Simulation summary

Task: estimate the r2SCAN result for Al in place of Si at the interface of NiSi(101) on Si(111) (1.95×10¹⁴ per cm²) (remark: an idealized interface; this method failed its lab check).
Answer: impurity energy at the interface relative to the Si interior -1.53 eV, impurity segregation energy (interface minus bulk NiSi) -0.31 eV, partitioning energy (bulk NiSi minus bulk Si) -1.22 eV and electron Schottky barrier height shift, doped minus undoped 0.02 eV